Within r2SCAN, rhombohedral Cs2AmTe3O12 (space group No. 166) is found to have an electron density of states mass of 5.8 m_e, an effective density of conduction states at 300 K of 3.5e+20 per cm³, a distance to the next conduction band of its spin of 0.01 eV, a hole mass of 11 m_e, a hole density of states mass of 7.3 m_e and an effective density of valence states at 300 K of 4.9e+20 per cm³.
Within r²SCAN+rVV10, monoclinic Ag3TcI2Cl6 (space group No. 12) is found to have a states at Fermi level with spin-orbit coupling of 0.38 per eV per atom.